First-principles data

crystal & system & functional & remark & Arrhenius Ea of the reaction from the adsorbed state at 250 °C [eV] & decadic logarithm of the rate coefficient in s⁻¹ for reaction out of the adsorbed state at 250 °C & log10 of the reverse rate constant in s⁻¹ at 250 °C & base-10 logarithm of the reactive sticking coefficient, 250 °C \\
\hline
amorphous SiO2 with 4.1 OH per nm² & reaction O-H* + Ru(EtCp)2 → O-Ru(EtCp)* + EtCpH (Ru(EtCp)2 = bis(ethylcyclopentadienyl)ruthenium) at a full inhibitor layer of butyl(dimethylamino)dimethylsilane (bound by SiMe2(nBu)(NMe2) + H* → SiC6H15* + C2H7N; 2.1 per nm²), 1.45 nm² cell, gas at 10 Pa & transition-state theory on optB88-vdW//r²SCAN+rVV10 & not checked against measurements; an unconfirmed saddle; one patch of a glass that a learned potential made; the slab has a lower form; with estimated vibrations & 2.46 & -12.6 & 8.2 & -22.6 \\